the gas-phase protolysis MoOF4 + CH3OH → MoO(CH3O)F3 + HF; transition-state theory with Eckart tunneling on ωB97M-V//ωB97X-D3(BJ) (remark: this method missed its lab check on rates); log10 of the reaction efficiency k/k_coll at 100 °C in the high-pressure limit: -5.9; log10 of the reaction efficiency k/k_coll at 200 °C in the high-pressure limit: -5.7; log10 of the reaction efficiency k/k_coll at 300 °C in the high-pressure limit: -5.5; log10 of the reaction efficiency k/k_coll at 400 °C in the high-pressure limit: -5.4